r2SCAN gives an O atom (bonded to 2 In and 1 Zn at 1.90 to 2.03 Å) in a-InGaZnO$_{4}$ (low density, 4.75 g/cc) (no defects, quench #2) (remark: such values missed their lab check; a learned potential made the glass) a quadrupole coupling C_Q of ¹⁷O of 5.43 MHz and a field-gradient asymmetry η of 0.51. r²SCAN with semicore states gives an O atom (bonded to 2 Ga and 1 Zn at 1.84 to 1.93 Å) in amorphous phase of In-Ga-Zn-O with 1:3:2 cation stoichiometry (no defects, quench #4) (remark: such values missed their lab check; a learned potential made the glass) a quadrupole coupling C_Q of ¹⁷O of 4.77 MHz. B3LYP-D4/C-PCM with no outer waters predicts that the dication [In(C$_{2}$F$_{3}$O$_{2}$)(H$_{2}$O)$_{5}$]²⁺ in water (octahedral, singlet, ligand bound by 1 carboxyl O; ligand, in any protonation state: trifluoroacetate) has a highest harmonic wavenumber of 3792 cm-1. transition-state theory on rev-vdW-DF2//r²SCAN+rVV10 gives the reaction MoO2(acac)2 → MoO(acac)2* + O* (with further changes of bonds; MoO2(acac)2 = bis(acetylacetonato)dioxomolybdenum) on bare C54-TiSi2(001) (1.57 nm² cell, gas at 10 Pa) (remark: this method missed its lab check on sticking probabilities; a higher saddle may lie on the way; its electronic state is in doubt; other bonds change too; the slab has a lower form) a log10 of the reverse rate constant in s⁻¹ (250 °C) of 8.4 and a log10 of the reaction probability per collision (250 °C) of 0.0. r²SCAN ΔSCF gives W on Ga's site in wurtzite GaN [P63mc] (charge +3, atom: W with 4 N at 1.88 Å, part of the defect) (remark: such values missed their lab check, which had only other elements; the reference defect: metastable, as the same atoms form a lower defect) a core-level W 4f binding-energy shift (relative to interstitial W at charge 0) of 5.45 eV, an initial-state part of the W 4f shift (relative to interstitial W at charge 0) of 5.44 eV and a final-state (screening) part of the W 4f shift (relative to interstitial W at charge 0) of 0.01 eV. HSE06 gives Ge on Sc's site in ScAl7N8 [Cm] (an ordered alloy) (remark: this charge state isn't settled) a distance from the Ge atom to its nearest neighbour, N (charge +1) of 1.86 Å, a displacement of the Ge atom from the lattice site (charge +1) of 0.05 Å, a distance from the Ge atom to its nearest neighbour, N (charge -1) of 1.97 Å and a displacement of the Ge atom from the lattice site (charge -1) of 0.09 Å. optB88-vdW//r²SCAN+rVV10 predicts that the reaction O-H* + Hf(NMe2)4 → O-Hf(NMe2)3* + HNMe2 (Hf(NMe2)4 = tetrakis(dimethylamido)hafnium) at a full inhibitor layer of hexamethyldisilazane (bound by SiMe3(NHSiMe3) + H* → SiC3H9* + SiC3H11N; 2.5 per nm²) on non-crystalline HfO$_{2}$ with 6.7 surface OH groups per square nanometer (slab cell with a surface area of 1.19 nm²) (remark: not checked against measurements; one patch of a glass that a learned potential made; the top may be a constrained point on the way into the layer) has a transition-state energy (relative to the separated reactants) of 0.39 eV, an activation barrier (from the adsorbed state) of 1.47 eV and a shift of the transition-state energy by the inhibitor (inhibited less uninhibited surface, each at its best site) of 2.41 eV. rev-vdW-DF2 gives Ge_Sn point defect in unsupported puckered 2D SnSe (remark: not checked against measurements) a formation energy when neutral (from diamond-structure Ge and α-Sn) of 0.42 eV. r2SCAN predicts that the Va$_{Si}$–Sn$_{Si}$ complex in diamond cubic Si [Fd$\bar{3}$m, #227] (most stable configuration of each charge state) (remark: the spin is unsure) has a lowest principal value of the elastic dipole (positive if it expands the crystal) (charge 0) of -18.0 eV, a middle principal value of the elastic dipole (positive if it expands the crystal) (charge 0) of -0.3 eV and a highest principal value of the elastic dipole (positive if it expands the crystal) (charge 0) of -0.3 eV. r²SCAN+rVV10//rev-vdW-DF2 gives SiCl(CH3)2* → SiClCH3* + CH3* on Ru(0001) (remark: not checked against measurements) a reaction energy (each species adsorbed separately) of -0.58 eV. r²SCAN+rVV10 predicts that the etch step (*N)2(*NH)Hf(NH2) + HF(g) + H2O(g) → (*N)2(*NH)HfF + H2O(g) + NH3(g) (HF replacing NH2, with H2O as the proton's relay; Hf in place of the reacting Si atom; the site also has a dative bond to *NH) on β-Si$_{3}$N$_{4}$(0001) with NH$_{2}$ and NH coverages of 6.0 and 6.0 nm⁻² (1.50 nm² slab model) (remark: the saddle covers only a later part of the step; the saddle may be that of another motion; charges from the smooth valence density) has a Bader charge of the reacting Hf atom at the transition state of 2.46 e, a Bader charge of the reacting N atom at the transition state of -1.28 e, a Bader charge of the reacting F atom at the transition state of -0.78 e and a Bader charge of the reacting O atom at the transition state of -1.35 e. HSE06 on r²SCAN geometries gives an H atom (neighbours Zn at 1.74 Å (which has 4 O), Zn at 1.76 Å (4 O); nearest O at 2.41 and 2.43 Å) with the most spin in its sphere at interstitial H (charge 0; as H on metal; nearest metals Zn at 1.7 Å, Zn at 1.8 Å, Zn at 2.5 Å, Zn at 2.8 Å and Zn at 2.8 Å) in amorphous In-Zn oxide (In:Zn = 1:3) (remark: a learned potential made the glass; the structure isn't a minimum in HSE06; this form is never the stable one in HSE06) an isotropic ¹H hyperfine coupling of 848 MHz, a principal ¹H hyperfine value (smallest in size) of 846 MHz, a principal ¹H hyperfine value (middle in size) of 848 MHz and a principal ¹H hyperfine value (largest in size) of 851 MHz.